Simulation summary

compound & case & method & remark & total electron-impact ionization cross section at 70 eV [Å²] & total electron-impact ionization cross section at 100 eV [Å²] & total electron-impact ionization cross section at 200 eV [Å²] & total electron-impact ionization cross section at 500 eV [Å²] & total electron-impact ionization cross section at 1000 eV [Å²] \\
\hline
gaseous Sn(OH)3 & name: trihydroxotin & binary-encounter-Bethe (BEB) theory on Hartree-Fock orbitals with an ωB97M-V threshold & not checked against measurements & 8.34 & 8.41 & 7.05 & 4.33 & 2.67 \\
gaseous Te(NH2) & name: amidotellurium & binary-encounter-Bethe (BEB) theory on Hartree-Fock orbitals with an ωB97M-V threshold & not checked against measurements & 7.89 & 7.31 & 5.44 & 3.04 & 1.81 \\
gaseous IrF(CO)2 & name: dicarbonylfluoroiridium & binary-encounter-Bethe (BEB) theory on Hartree-Fock orbitals with an ωB97M-V threshold & not checked against measurements; Hartree-Fock's electronic state may differ from DFT's & 10.4 & 10.8 & 9.39 & 5.95 & 3.73 \\
gaseous GeH2(CF3) & name: dihydrido(trifluoromethyl)germanium & binary-encounter-Bethe (BEB) theory on Hartree-Fock orbitals with an ωB97M-V threshold & not checked against measurements & 7.62 & 7.81 & 6.74 & 4.27 & 2.68 \\
gaseous AlCp & name: (cyclopentadienyl)aluminium & binary-encounter-Bethe (BEB) theory on Hartree-Fock orbitals with an ωB97M-V threshold & not checked against measurements & 14.1 & 13.4 & 10.2 & 5.85 & 3.51 \\
gaseous InBr3(py) & name: tribromo(pyridine)indium & binary-encounter-Bethe (BEB) theory on Hartree-Fock orbitals with an ωB97M-V threshold & not checked against measurements & 26.6 & 25.6 & 20.0 & 11.7 & 7.12 \\
gaseous SiMe3(OtBu) & name: (tert-butoxy)trimethylsilane & binary-encounter-Bethe (BEB) theory on Hartree-Fock orbitals with an ωB97M-V threshold & not checked against measurements & 23.3 & 22.8 & 18.2 & 10.7 & 6.46 \\
gaseous SnMe3(acac) & name: (acetylacetonato)trimethyltin & binary-encounter-Bethe (BEB) theory on Hartree-Fock orbitals with an ωB97M-V threshold & not checked against measurements & 26.2 & 25.7 & 20.6 & 12.1 & 7.36 \\